Calculated properties

Calculations on the 11 O atoms (those within 4 Å of the defect) at an O vacancy holding one H (charge -1; as H on metal; the missing O was bonded to 2 In, 1 Ga and 1 Zn; nearest metals Ga at 1.8 Å, Zn at 1.9 Å, In at 2.3 Å, In at 3.5 Å and In at 3.6 Å) in amorphous phase of InGaZnO4 (270 K/ps quench) with r2SCAN meta-GGA (remark: not checked against measurements; a learned potential made the glass; metals trap two of the electrons, and in HSE06 such forms are almost never as stable as charge +1; includes a lasting rearrangement of the glass; without the cell's charged background, about 0.2 eV higher per unit of positive charge) yield a mean initial-state chemical shift in O 1s binding energy with respect to the same sites in the defect-free host of -0.05 eV.